Computed values

PET-OMAD-S (machine-learned potential) gives In4PAsBi2 (No. 111) a bulk modulus B of 45 GPa.
r²SCAN gives AlGaIn2As4 (No. 156) (on the lattice of In2GaAlP4) a ⟨dNN⟩ of 2.436 angstrom and a mean bond length between the As site and its 4 nearest neighbours of 2.466 angstrom.
HSE predicts that ZnPt2Y (No. 123) has an elastic Debye temperature θD of 215.5 K.
r²SCAN gives Al3As2Sb (No. 44) (+1.5% biaxial strain in the (010) plane) (remark: without LO-TO splitting) a highest optical phonon frequency at Γ of 347 cm-1.
GGA-PBEsol predicts that GaCo2LiS4 (No. 121) has an elastic Debye temperature θD of 336.2 K.
GGA-PBEsol gives PdKCsCl4 (No. 47) (-1.5% biaxial strain in the (001) plane) a volume per atom of 32 Å³/atom.
PET-OMat-S (machine-learned potential) gives SbGaS3 (R3c) a volume per atom of 23 Å³/atom.
GGA-PBEsol gives TiNbSi (No. 69) a volume per atom of 16 Å³/atom.
r²SCAN predicts that Mg3CdS4 (No. 25) has a static εr of 7.
r²SCAN gives AgAu4 (No. 139) an E_f of 0.0 eV/atom.
LDA predicts that InAl3SbAs3 (P3m1) (-3% biaxial strain in the (10-10) plane) has a strain energy of 19.29 meV atom⁻¹ and an average in-plane normal stress (+ tensile, − compressive) of -4.115 GPa.
r2SCAN+SOC gives Tl2Pt2AgLa (No. 66) a density of states within about 0.4 eV of the Fermi energy of 0.614 states/eV per atom.
HSE gives Mg5S4Te (I-4m2) (+1% biaxial strain in the (001) plane) a theoretical minimum direct band gap of 2.919 eV.
r2SCAN-L predicts that HfSiC2 (No. 8) (remark: doubtful) has a directional harmonic mean hole mass ⟨1/mh*⟩⁻¹ of 1.401 mₑ.
GGA-PBEsol predicts that Al9NbTaMo (No. 42) has a bulk modulus B of 140 GPa.
LDA gives Hf4TiS6Se4 (P3m1) a theoretical electronic band gap of 0.2 eV.
HSE gives Sc6Se3Te2O (No. 12) a density of states within about 0.4 eV of the Fermi energy of 0.374 states/eV per atom, a highest Γ-point phonon frequency of the simulation cell of 334.2 cm-1 and a mixing enthalpy with respect to R-3m Sc2SeTe and R-3m Sc2SeO of 78.25 meV atom⁻¹.
PET-MAD-S 1.6 (machine-learned potential) predicts that AlMo3NbTi (No. 38) (remark: doubtful: the cell is unstable against strain in DFT) has a bulk modulus B of 159 GPa.
rev-vdW-DF2 gives CsN2 (No. 139) a volume per atom of 25 Å³/atom.
TM gives Mg2SeI2 (No. 164) a directional harmonic mean hole mass ⟨1/mh*⟩⁻¹ of 0.575 mₑ.
MS0 predicts that TiZrS4Br3Cl (No. 1) (remark: doubtful: it includes the strain energy of another functional's geometry) has a mixing enthalpy with respect to P1 Zr2S4Br3Cl and P1 Ti2S4Br3Cl of 3.961 meV atom⁻¹.
RPA@r2SCAN gives BiCsS2 (No. 160) (remark: doubtful: it includes the strain energy of another functional's geometry) an E_f of -1.0 eV/atom.
r²SCAN gives Nb5Ti (No. 65) (at 10 GPa) a density of states within about 0.2 eV of the Fermi energy of 1.399 states/eV per atom.
HSE gives Ag2CdSiO4 (I-42m) a theoretical minimum direct band gap of 1.900 eV.
GGA-PBEsol gives Ca2LiNS (No. 123) (remark: doubtful) an ε∞ (isotropic average) of 6.223 and a long-wavelength index of refraction (isotropic average) of 2.495.
PET-MAD-S 1.6 (machine-learned potential) predicts that InPtZr6 (No. 200) has an E_f of -0.4 eV/atom.
CHGNet 0.3.0 (machine-learned potential) gives B2Al4P5As (No. 156) (+1.5% biaxial strain in the (0001) plane, other dimensions held) (remark: without LO-TO splitting) a highest optical phonon frequency at Γ of 636 cm-1.
LDA gives B2 YZn (No. 221) (remark: without LO-TO splitting) a highest optical phonon frequency at Γ of 148 cm-1.
rev-vdW-DF2 predicts that Al2NP (R3m) (-2.4% biaxial strain in the (0001) plane) has a theoretical electronic band gap of 0.0 eV.
rVV10 gives ZnHg2MgSe4 (No. 160) (+2.4% uniaxial strain along [0001], other dimensions held) a strain energy of 3.775 meV atom⁻¹ and a stress along the uniaxial loading direction (positive for tension) of 1.769 GPa.
MACE-MPA-0 (machine-learned potential) gives tetragonal MnN (+2.4% biaxial strain in the (001) plane) a highest Γ-point phonon frequency of the simulation cell of 376.1 cm-1, a strain energy of 6.612 meV atom⁻¹ and an average in-plane normal stress (+ tensile, − compressive) of 4.949 GPa.
PBEsol+DMFT predicts that Ca2CoNi2 (C2/m) (remark: not the ground state) has a maximum dynamically screened moment of a d shell in the paramagnetic state of 0.838 μB, a max. instantaneous d moment of 1.519 μB and a mass enhancement factor of 2.258.